DFT results

r2SCAN gives hexagonal ScAgGe(10-10) in P-62m (15.7 Å film) a workfunction of 4.16 eV.
PBEsol gives silicon substituting for antimony in a sheet of GeBiSbTe4 (1 in 4) (remark: doubtful) a workfunction of 5.04 eV.